DFT results

Task: estimate the CCSD(T)//ωB97X-D3(BJ) result for gaseous Si2H5Cl (name: chlorodisilane).
Answer: vertical ionization energy 10.50 eV, adiabatic ionization energy 9.57 eV and adiabatic electron affinity 0.10 eV

Q: What does r²SCAN-D4//ωB97X-D3(BJ) give for gaseous PMe3 (name: trimethylphosphine) (remark: this method's mean absolute error is over its lab check's limit)?
A: The vertical ionization energy is 8.29 eV.

Q: What does ωB97M-V//ωB97X-D3(BJ) give for gaseous PH2(NCO) (name: (isocyanato)phosphine) (remark: not checked against measurements)?
A: The vertical ionization energy is 9.91 eV, the adiabatic ionization energy is 9.32 eV, the adiabatic electron affinity (the anion is in loosely held pieces) is 0.22 eV and the anion vertical detachment energy (the anion is in loosely held pieces) is 2.74 eV.

Task: estimate the r²SCAN-D4//ωB97X-D3(BJ) result for gaseous PO(OMe)2 (name: dimethoxooxophosphorus) (remark: not checked against measurements).
Answer: vertical ionization energy 8.71 eV, adiabatic ionization energy 7.42 eV, vertical electron affinity 0.95 eV, adiabatic electron affinity 2.02 eV and anion vertical detachment energy 2.94 eV